First-principles data

compound, case, method, remark, result
amorphous SiO2 with 4.1 OH/nm², "bis(ethylcyclopentadienyl)ruthenium adsorbed on a full inhibitor layer of pivalic acid (bound by tBuCOOH + OH* → C5H9O2* + H2O; 2.8 per nm²), less one molecule per cell,, supercell area of 1.45 nm²", transition-state theory on optB88-vdW//r2SCAN+rVV10, not checked against measurements; one patch of a glass that a learned potential made; the slab has a lower form; with estimated vibrations, Arrhenius Ea for molecular desorption at 250 °C 1.17 eV; log10(k_des/s⁻¹) for molecular desorption at 150 °C 4.2; log10(k_des/s⁻¹) for molecular desorption at 250 °C 6.9; log10(k_des/s⁻¹) for molecular desorption at 350 °C 8.7
bare Ru(0001), "(cyclopentadienyl)tris(dimethylamido)hafnium adsorbed on a full inhibitor layer of 3-hexyne (bound by hexyne → C6H9* + ½ H2; 3.2 per nm²), less one molecule per cell,, 1.57 nm² cell", transition-state theory on optB88-vdW//r2SCAN+rVV10, not checked against measurements; with estimated vibrations, Arrhenius Ea for molecular desorption at 250 °C 0.82 eV; log10(k_des/s⁻¹) for molecular desorption at 150 °C 9.4; log10(k_des/s⁻¹) for molecular desorption at 250 °C 11.2; log10(k_des/s⁻¹) for molecular desorption at 350 °C 12.5
amorphous Al2O3 with 7.2 OH/nm², "H2 adsorbed on a full inhibitor layer of trichloro(propyl)silane (bound by Si(nPr)Cl3 + H* → SiC3H7Cl2* + HCl; 2.7 per nm²), supercell area of 1.11 nm²", transition-state theory on ωB97M-V//r2SCAN+rVV10, r2SCAN+rVV10 missed its lab check on layers' densities and losses; one patch of a glass that a learned potential made; the slab has a lower form, Arrhenius Ea for molecular desorption at 250 °C 0.05 eV; log10(k_des/s⁻¹) for molecular desorption at 150 °C 12.1; log10(k_des/s⁻¹) for molecular desorption at 250 °C 12.2; log10(k_des/s⁻¹) for molecular desorption at 350 °C 12.3; log10(k_des/s⁻¹) for molecular desorption at 450 °C 12.3
clean TiN (100) facet, "tetrakis(dimethylamido)hafnium adsorbed on a full inhibitor layer of 3-hexyne (bound by hexyne → C6H9* + ½ H2; 2.8 per nm²), less one molecule per cell,, supercell area of 1.78 nm²", transition-state theory on optB88-vdW//r2SCAN+rVV10, not checked against measurements; its electronic state is in doubt; with estimated vibrations, Arrhenius Ea for molecular desorption at 250 °C 1.12 eV; log10(k_des/s⁻¹) for molecular desorption at 150 °C 5.7; log10(k_des/s⁻¹) for molecular desorption at 250 °C 8.3; log10(k_des/s⁻¹) for molecular desorption at 350 °C 10.0
amorphous TiO2 with 4.1 OH/nm², "tetrakis(dimethylamido)hafnium adsorbed on a full inhibitor layer of butanethiol (bound by BuSH + OH* → C4H9S* + H2O; 2.7 per nm²), less one molecule per cell,, supercell area of 1.46 nm²", transition-state theory on rev-vdW-DF2//r2SCAN+rVV10, not checked against measurements; one patch of a glass that a learned potential made; with estimated vibrations, Arrhenius Ea for molecular desorption at 250 °C 1.58 eV; log10(k_des/s⁻¹) for molecular desorption at 150 °C 4.2; log10(k_des/s⁻¹) for molecular desorption at 250 °C 7.8; log10(k_des/s⁻¹) for molecular desorption at 350 °C 10.2
amorphous Si3N4 with 4.3 NH2 and 4.3 NH per nm², "tricarbonyl(trimethylenemethane)ruthenium adsorbed on a full inhibitor layer of hexafluoroacetylacetone (enol) (bound by Hhfac + NH2* → C5HO2F6* + NH3; 1.7 per nm²), less one molecule per cell,, 1.16 nm² cell", transition-state theory on r2SCAN+rVV10, not checked against measurements; one patch of a glass that a learned potential made; the slab has a lower form; with estimated vibrations, "Arrhenius Ea for molecular desorption at 250 °C 0.66 eV; lg(A/s⁻¹) for desorption of the undissociated molecule, T = 250 °C 17.6; log10(k_des/s⁻¹) for molecular desorption at 150 °C 9.6; log10(k_des/s⁻¹) for molecular desorption at 250 °C 11.2; log10(k_des/s⁻¹) for molecular desorption at 350 °C 12.2"
clean W(110), "HfCl4 adsorbed on a full inhibitor layer of butanethiol (bound by BuSH → C4H9* + S* + ½ H2; 2.7 per nm²), less one molecule per cell,, supercell area of 1.48 nm²", transition-state theory on optB88-vdW//r2SCAN+rVV10, not checked against measurements; with estimated vibrations, Arrhenius Ea for molecular desorption at 250 °C 1.87 eV; log10(k_des/s⁻¹) for molecular desorption at 150 °C -4.0; log10(k_des/s⁻¹) for molecular desorption at 250 °C 0.3; log10(k_des/s⁻¹) for molecular desorption at 350 °C 3.2
amorphous HfO2 with 6.7 OH/nm², "HfCl4 adsorbed on a full inhibitor layer of CF3COOH (bound by CF3COOH + OH* → C2O2F3* + H2O; 4.2 per nm²), less one molecule per cell,, supercell area of 1.19 nm²", transition-state theory on r2SCAN+rVV10, not checked against measurements; one patch of a glass that a learned potential made; with estimated vibrations, "Arrhenius Ea for molecular desorption at 250 °C 0.80 eV; lg(A/s⁻¹) for desorption of the undissociated molecule, T = 250 °C 18.2; log10(k_des/s⁻¹) for molecular desorption at 150 °C 8.7; log10(k_des/s⁻¹) for molecular desorption at 250 °C 10.5; log10(k_des/s⁻¹) for molecular desorption at 350 °C 11.8"
hydroxylated monoclinic ZrO2 (-111) surface with a bridging OH density of 4.5 nm⁻², "MoO2Br2 adsorbed, supercell area of 1.33 nm²", transition-state theory on optB88-vdW//r2SCAN+rVV10, not checked against measurements; includes a rearrangement of the surface; the adsorbed molecule has a nearly broken bond, Arrhenius Ea for molecular desorption at 250 °C 2.25 eV; log10(k_des/s⁻¹) for molecular desorption at 150 °C -8.7; log10(k_des/s⁻¹) for molecular desorption at 250 °C -3.6; log10(k_des/s⁻¹) for molecular desorption at 350 °C -0.1; log10(k_des/s⁻¹) for molecular desorption at 450 °C 2.4